At the PBEsol on HSE06 geometries level, B_i in monoclinic hafnium oxide (charge 0, spin 1/2, about C1 symmetry, nucleus: O with 1 B at 1.48 Å and 3 Hf at 2.10 to 2.21 Å, 1.48 Å from the atom with the most spin) (remark: this charge is never the stable one) shows an isotropic ¹⁷O hyperfine constant A_iso of -8.10 MHz, an A_dip(¹⁷O) (A∥ = A_iso + 2A_dip) of -5.96 MHz, an oxygen-17 quadrupole coupling constant (QCC) of -2.89 MHz and a spin-up minus spin-down electron count in the atom's Voronoi cell of 0.051 electrons.